Simulation summary

Sr<sub>2</sub>Bi<sub>2</sub>O<sub>2</sub>Se<sub>3</sub> (001) (C2/m), terminated by a half layer of Se over Bi by DFT (r2SCAN) => γ<sub>surf</sub> 0.41 J m⁻²